Computed values

When MgRh2PdB (P4/mmm, No. 123) is calculated with r2SCAN meta-GGA, the mean interband ε2 from 800 to 2500 nm is 26.